The (110) surface of MnNi2Al3 (space group P4/mmm) (4.0 Å film) was studied in GGA-PBEsol, where its work function Φ equals 4.7 eV.
Within GGA-PBEsol, CsK11Ga12H12 (space group P1) (far pair) is found to have a binding energy E_b of the defect pair (negative for attraction) of -0.006 eV.
Within GGA-PBEsol, MgLaPd₂Al(100) surface (space group P4/nmm) (10.7 Å thick film) is found to have a work function Φ of 3.5 eV.
Na₂CdCl₄ (space group Cmmm) was studied in HSE06 hybrid DFT, where its calculated band gap E_g equals 5.2 eV.
Within PET-OMat-S (machine-learned potential), CdZnS₂(010) surface (space group Pmc2₁) (6.9 Å thick film) is found to have a specific surface energy of 0.3 J/m^2.
Within PET-OMAD-S+D3(BJ) (machine-learned potential), Bi2InSbSTe5 (space group Pm) is found to have an atomic volume of 29 Å³/atom.
Within HISS+SOC, AuIn(101̄0) surface (space group P6₃/mmc) (7.4 Å thick film) is found to have a calculated band gap E_g of 0.0 eV. As measured, bulk AuIn (phase not stated) has a band gap of 0 eV (a metal, no gap).
Within HSE06 hybrid DFT, the (11-20) surface of PdPt2NiGe2 (space group P3m1) (4.0 Å film) is found to have a calculated band gap E_g of 0.0 eV.